Computed values

r2SCAN run on Rh3Ir2Pt in P4/mmm, No. 123 finished: mean net atomic charge of Rh from Bader analysis = 0.13 e, mean net atomic charge of Ir from Bader analysis = -0.08 e, mean net atomic charge of Pt from Bader analysis = -0.24 e
r2SCAN run on W6AlSi in Pm-3, No. 200 finished: mean net atomic charge of W from Bader analysis = -0.22 e, mean net atomic charge of Al from Bader analysis = 1.84 e, mean net atomic charge of Si from Bader analysis = -0.53 e
r²SCAN+U run on NaLi2Fe(CO3)(PO4) in P2_1, No. 4 finished: mean net atomic charge of Na from Bader analysis = 0.89 e, mean net atomic charge of Li from Bader analysis = 0.91 e, mean net atomic charge of Fe from Bader analysis = 1.51 e, mean net atomic charge of C from Bader analysis = 2.35 e, mean net atomic charge of P from Bader analysis = 3.86 e, mean net atomic charge of O from Bader analysis = -1.49 e
r²SCAN+rVV10 run on CsNaMgI4 in P2_1/m, No. 11 finished: mean net atomic charge of Cs from Bader analysis = 0.84 e, mean net atomic charge of Na from Bader analysis = 0.88 e, mean net atomic charge of Mg from Bader analysis = 1.65 e, mean net atomic charge of I from Bader analysis = -0.84 e
r2SCAN run on ordered Na0.5Li0.5NO3 in C2/c, No. 15 finished: mean net atomic charge of Na from Bader analysis = 0.90 e, mean net atomic charge of Li from Bader analysis = 0.93 e, mean net atomic charge of N from Bader analysis = 0.91 e, mean net atomic charge of O from Bader analysis = -0.61 e
r²SCAN+U run on CaV2O5 in Cmcm, No. 63 finished: mean net atomic charge of Ca from Bader analysis = 1.62 e, mean net atomic charge of V from Bader analysis = 2.12 e, mean net atomic charge of O from Bader analysis = -1.17 e
r2SCAN run on Ca2ZnGe2 in C2/m, No. 12 finished: mean net atomic charge of Ca from Bader analysis = 1.35 e, mean net atomic charge of Zn from Bader analysis = -0.13 e, mean net atomic charge of Ge from Bader analysis = -1.29 e
r²SCAN+rVV10 run on C12H16CaCl2N4O4 in C2/c finished: mean net atomic charge of Ca from Bader analysis = 1.67 e, mean net atomic charge of C from Bader analysis = 0.43 e, mean net atomic charge of O from Bader analysis = -1.28 e, mean net atomic charge of N from Bader analysis = -1.33 e, mean net atomic charge of H from Bader analysis = 0.32 e, mean net atomic charge of Cl from Bader analysis = -0.78 e
r2SCAN run on Ba2Rh4InSn3 in P-4m2 finished: mean net atomic charge of Ba from Bader analysis = 1.26 e, mean net atomic charge of Rh from Bader analysis = -0.88 e, mean net atomic charge of In from Bader analysis = 0.37 e, mean net atomic charge of Sn from Bader analysis = 0.21 e
r2SCAN run on Er2FeSi2 in C2/m finished: mean net atomic charge of Er from Bader analysis = 1.47 e, mean net atomic charge of Fe from Bader analysis = -0.39 e, mean net atomic charge of Si from Bader analysis = -1.27 e
r2SCAN run on MgNb4Se8 in C2/m, No. 12 finished: mean net atomic charge of Mg from Bader analysis = 1.68 e, mean net atomic charge of Nb from Bader analysis = 1.49 e, mean net atomic charge of Se from Bader analysis = -0.95 e
r²SCAN+rVV10 run on KAg2Sb2 in C2/m finished: mean net atomic charge of K from Bader analysis = 0.77 e, mean net atomic charge of Ag from Bader analysis = -0.12 e, mean net atomic charge of Sb from Bader analysis = -0.27 e
r2SCAN run on BaMg2V2O8 in I41/acd finished: mean net atomic charge of Ba from Bader analysis = 1.64 e, mean net atomic charge of Mg from Bader analysis = 1.77 e, mean net atomic charge of V from Bader analysis = 2.26 e, mean net atomic charge of O from Bader analysis = -1.21 e
r²SCAN+rVV10 run on Tl2RuCl6 in I4/mmm finished: mean net atomic charge of Tl from Bader analysis = 0.80 e, mean net atomic charge of Ru from Bader analysis = 1.41 e, mean net atomic charge of Cl from Bader analysis = -0.50 e
r2SCAN run on FeNi5 in Amm2 finished: mean net atomic charge of Fe from Bader analysis = 0.42 e, mean net atomic charge of Ni from Bader analysis = -0.08 e
r²SCAN+rVV10 run on CdC5ONH5Cl2 in C2/c finished: mean net atomic charge of N from Bader analysis = -1.35 e, mean net atomic charge of H from Bader analysis = 0.20 e, mean net atomic charge of Cd from Bader analysis = 1.27 e, mean net atomic charge of C from Bader analysis = 0.34 e, mean net atomic charge of O from Bader analysis = -1.25 e, mean net atomic charge of Cl from Bader analysis = -0.68 e
r²SCAN+rVV10 run on Sn5SbSe4 in I4/m, No. 87 finished: mean net atomic charge of Sn from Bader analysis = 0.81 e, mean net atomic charge of Sb from Bader analysis = -0.50 e, mean net atomic charge of Se from Bader analysis = -0.89 e
r2SCAN run on La2(HPO3)3 in Pnma, No. 62 finished: mean net atomic charge of La from Bader analysis = 2.33 e, mean net atomic charge of H from Bader analysis = -0.59 e, mean net atomic charge of P from Bader analysis = 3.66 e, mean net atomic charge of O from Bader analysis = -1.54 e
r²SCAN+rVV10 run on Ba3B2S6 in C2/c, No. 15 finished: mean net atomic charge of Ba from Bader analysis = 1.51 e, mean net atomic charge of B from Bader analysis = 1.72 e, mean net atomic charge of S from Bader analysis = -1.33 e
r2SCAN run on AuTi4S8 in F-43m, No. 216 finished: mean net atomic charge of Au from Bader analysis = 0.30 e, mean net atomic charge of Ti from Bader analysis = 1.84 e, mean net atomic charge of S from Bader analysis = -0.96 e
r2SCAN run on TlBeF3 in Pnma, No. 62 finished: mean net atomic charge of Tl from Bader analysis = 0.89 e, mean net atomic charge of Be from Bader analysis = 1.78 e, mean net atomic charge of F from Bader analysis = -0.89 e
r2SCAN run on LaY2MgCo in P4/mmm, No. 123 finished: mean net atomic charge of La from Bader analysis = 0.81 e, mean net atomic charge of Y from Bader analysis = 1.17 e, mean net atomic charge of Mg from Bader analysis = -0.93 e, mean net atomic charge of Co from Bader analysis = -2.22 e
r2SCAN run on Hf3Zr3AlSb2 in P-62m, No. 189 finished: mean net atomic charge of Hf from Bader analysis = 0.85 e, mean net atomic charge of Zr from Bader analysis = 0.91 e, mean net atomic charge of Al from Bader analysis = -1.53 e, mean net atomic charge of Sb from Bader analysis = -1.87 e
r2SCAN run on Co3NiGa4 in P4/mmm finished: mean net atomic charge of Co from Bader analysis = -0.32 e, mean net atomic charge of Ni from Bader analysis = -0.35 e, mean net atomic charge of Ga from Bader analysis = 0.33 e
r²SCAN+rVV10 run on CaY2Te4 in P2/m, No. 10 finished: mean net atomic charge of Ca from Bader analysis = 1.47 e, mean net atomic charge of Y from Bader analysis = 1.86 e, mean net atomic charge of Te from Bader analysis = -1.30 e
r²SCAN+rVV10 run on C16H16Cl2N2O3 in P-1, No. 2 finished: mean net atomic charge of C from Bader analysis = 0.23 e, mean net atomic charge of H from Bader analysis = 0.13 e, mean net atomic charge of O from Bader analysis = -1.20 e, mean net atomic charge of N from Bader analysis = -0.83 e, mean net atomic charge of Cl from Bader analysis = -0.25 e
r2SCAN run on ordered Hf0.25Ti0.75Ga in Pmma, No. 51 finished: mean net atomic charge of Hf from Bader analysis = 0.87 e, mean net atomic charge of Ti from Bader analysis = 0.96 e, mean net atomic charge of Ga from Bader analysis = -0.94 e
r2SCAN run on ScCoNi2Ga4 in R-3m finished: mean net atomic charge of Sc from Bader analysis = 1.54 e, mean net atomic charge of Co from Bader analysis = -0.23 e, mean net atomic charge of Ni from Bader analysis = -0.52 e, mean net atomic charge of Ga from Bader analysis = -0.07 e
r2SCAN run on MgNiPt2 in Cmmm, No. 65 finished: mean net atomic charge of Mg from Bader analysis = 1.63 e, mean net atomic charge of Ni from Bader analysis = 0.33 e, mean net atomic charge of Pt from Bader analysis = -0.98 e
r²SCAN+rVV10 run on La4ScTe5 in I4/mmm, No. 139 finished: mean net atomic charge of La from Bader analysis = 1.46 e, mean net atomic charge of Sc from Bader analysis = 1.56 e, mean net atomic charge of Te from Bader analysis = -1.48 e
r2SCAN run on Hf2CuSi4 in Cmcm finished: mean net atomic charge of Hf from Bader analysis = 1.48 e, mean net atomic charge of Cu from Bader analysis = -0.27 e, mean net atomic charge of Si from Bader analysis = -0.67 e
r2SCAN run on Hf2TiNi3PdAs4 in Pm, No. 6 finished: mean net atomic charge of Hf from Bader analysis = 1.69 e, mean net atomic charge of Ti from Bader analysis = 1.43 e, mean net atomic charge of Ni from Bader analysis = -0.20 e, mean net atomic charge of Pd from Bader analysis = -0.61 e, mean net atomic charge of As from Bader analysis = -0.90 e